Crystal & Symmetry & Theory & Remark & ΔE_mix vs. P4/mmm Sm₂ZnAl and P4/mmm Sm₂CuAl [meV atom⁻¹] \\
\hline
Al₃CuSm₆Zn₂ & Cmmm & DFT-HSE06 & doubtful: it includes the strain energy of another functional's geometry & 9.323 \\